We ran ωB97X-D3(BJ) on the gas-phase ligand exchange Sc(C2H5)Cl2 + Zn(C2H5)2 → Sc(C2H5)2Cl + Zn(C2H5)Cl and found that its r(Sc–C) for the bond formed in the first product is 2.14 angstrom, its Mayer bond order between the newly bonded Sc and C atoms in the first product is 0.97, its Sc Hirshfeld charge (first product) is 0.55 e, its new Zn–Cl bond length in the second product is 2.11 angstrom, its Mayer bond order of the new Zn-Cl bond in the second product is 1.02 and its q_Hirshfeld(Zn) in product 2 is 0.50 e.